Simulation summary

- hydroxylated monoclinic HfO2(-111), with 2.3 terminal OH and 2.3 bridging OH per nm², O atom (bonded to C and Si; accepting an H bond from O) of intact adsorbed Si(nPr)(OMe)3, coverage 0.76 per nm²: r2SCAN on r2SCAN+rVV10 geometries initial-state Bader charge of O (no core hole) -1.38 e, final-state partial charge on O from Bader analysis, including the charge of the core hole -0.79 e, extra electrons in the adsorbate's Bader volumes with the core hole relative to the ground state (overestimate of charge transfer) 0.17
- α-aluminum oxide (R-3c), molybdenum at an interstitial site, charge 0, atom: O with 4 Al at 1.85 to 2.16 Å and 1 Mo at 2.19 Å, 2.2 Å from the defect: r2SCAN ground-state partial charge on oxygen from Bader analysis -1.65 e, Δq_Bader(O) relative to the pristine bulk 0.02 e
- low-cristobalite SiO2 (101) facet terminated by single silanols at 4.9/nm², O atom (in Cl3H3HfO4Ta; bonded to Ta and Hf; accepting an H bond from O) of the adsorbed product of the step Ta-O-H* + HfCl4 → Ta-O-HfCl3* + HCl (earlier: TaCl5 binds at O-H and loses Cl as HCl, then H2O replaces the grafted group's Cl with OH, releasing HCl (four times)), coverage 0.61 × 10¹⁴ cm⁻²: r2SCAN on r2SCAN+rVV10 geometries (remark: the product may have lower forms) initial-state Bader charge of O (no core hole) -1.18 e, final-state partial charge on O from Bader analysis, including the charge of the core hole -0.72 e, extra electrons in the adsorbate's Bader volumes with the core hole relative to the ground state (overestimate of charge transfer) 0.16